Simulation summary

RbCuTeSe3 [P21/m] was studied in r2SCAN+rVV10, where its N(E_F) including spin-orbit coupling equals 0.14 per eV per atom.
Within r2SCAN meta-GGA, Ta3SiS6 [P63/mcm] is found to have a N(E_F) including spin-orbit coupling of 0.24 per eV per atom and a SOC-corrected cohesive energy of 5.50 eV/atom.
ordered Ta0.75Nb0.25 [P4/mmm] was studied in r2SCAN meta-GGA, where its N(E_F) including spin-orbit coupling equals 1.31 per eV per atom and its SOC-corrected cohesive energy equals 7.22 eV/atom.
Within r2SCAN meta-GGA, SrIr3Si7 [R-3c] is found to have a N(E_F) including spin-orbit coupling of 0.24 per eV per atom.
Ba10Bi4O3 [I4/mmm] was studied in r2SCAN+rVV10, where its N(E_F) including spin-orbit coupling equals 0.44 per eV per atom.
Sc2Pt3In [P-3m1] was studied in r2SCAN meta-GGA, where its N(E_F) including spin-orbit coupling equals 0.47 per eV per atom.
Within r2SCAN meta-GGA, Ba3Au [Pnma] is found to have a N(E_F) including spin-orbit coupling of 0.86 per eV per atom.
MgVSn4 [I4/mcm] was studied in r2SCAN meta-GGA, where its N(E_F) including spin-orbit coupling equals 0.37 per eV per atom.
Within r2SCAN meta-GGA, ScMg2CSb [P4/mmm] is found to have a N(E_F) including spin-orbit coupling of 0.10 per eV per atom.
Within r2SCAN+rVV10, Cs3AgPb2Br9 [P-3m1] is found to have a N(E_F) including spin-orbit coupling of 0.32 per eV per atom.
Within r2SCAN meta-GGA, WCrIr6 [P4/mmm] is found to have a N(E_F) including spin-orbit coupling of 0.57 per eV per atom and a SOC-corrected cohesive energy of 6.48 eV/atom.
Within r2SCAN meta-GGA, LaCu2Sn2 [I4/mmm] is found to have a N(E_F) including spin-orbit coupling of 0.30 per eV per atom.
ordered Hf0.5Ti0.5Al [P4/mmm] was studied in r2SCAN meta-GGA, where its N(E_F) including spin-orbit coupling equals 0.66 per eV per atom and its SOC-corrected cohesive energy equals 4.88 eV/atom.
Within r2SCAN meta-GGA, Ta4Nb2W3 [P-3m1] is found to have a N(E_F) including spin-orbit coupling of 0.96 per eV per atom and a SOC-corrected cohesive energy of 7.34 eV/atom.
MoCr2Ir5 [Fmm2] was studied in r2SCAN meta-GGA, where its N(E_F) including spin-orbit coupling equals 0.58 per eV per atom.
Sn2AsP [R-3m] was studied in r2SCAN meta-GGA, where its N(E_F) including spin-orbit coupling equals 0.31 per eV per atom.